DFT results

[DFT (PBEsol)] Sr2CuO3 (distrontium copper trioxide) (Immm, #71), (010) facet, 6.0 Å film: density of states within about 0.2 eV of the Fermi level = 0.375 states/eV per atom
[r2SCAN meta-GGA] VW2Si6 (Immm, #71), (001) facet, 9.5 Å film: density of states within about 0.2 eV of the Fermi level = 0.494 states/eV per atom